With r²SCAN, we obtain for Ti5NiSn2 [Pm] an average volume per atom of 17 Å^3/atom.